Computed values

unsupported (001) nanosheet comprising 6 cationic layers of orthorhombic Pca21-HfO<sub>2</sub>, c-axis polarization, 26 Å² cell, 4 H<sub>2</sub>O added to each surface, 1 H⁺ relocated from the positively poled to the negatively poled surface by one-shot HSE06 on r2SCAN+rVV10 orbitals and geometries (remark: not checked against measurements; some molecules are loosely bound and turn easily; sensitive to the arrangement of H; the k-mesh can miss a band edge) -> electron affinity (from the bulk band edge, polarization's positive face) 1.10 eV, electron affinity (from the bulk band edge, polarization's negative face) 1.15 eV
a free-standing (100) film of 8 cation layers cut from tetragonal (P42/nmc) ZrO2, indexed on a 3.6 × 3.6 × 5.2 Å cell, with 4 H2O taken up on each face per 37 Å² cell by one-shot HSE06 on r2SCAN+rVV10 orbitals and geometries (remark: not checked against measurements; some molecules are loosely bound and turn easily; sensitive to the arrangement of H; the k-mesh can miss a band edge) -> electron affinity (from the bulk band edge, mean of both faces) 2.33 eV